Computed values

According to GGA-PBE, NaBaZrBiO6 (P4/nmm) (uniaxially strained by -1.5% along [110]) has an average electron effective mass of 0.38 m_0.